Compound  Symmetry  Method  Birefringence  n
Sc2HfO5  Cmcm  HSE06, of the electrons alone, at long wavelengths  0.043  1.903